Calculated properties

Within AM05, tetragonal NbIr (P4/mmm) is found to have a density of states within about 0.4 eV of the Fermi level of 0.820 states/eV per atom. the tetragonal Hf4CN3(1 1 0) surface (P4/mmm) (film thickness 11.3 Å) was studied in HSE12s (remark: doubtful: it includes the strain energy of another functional's geometry), where its surface energy equals 1.70 J/m².